First-principles data

## CoPd4 (space group I4/m), no spin
PBEsol results
density of electronic states g(E) within roughly 0.4 eV on either side of the Fermi level: 2.031 states/eV per atom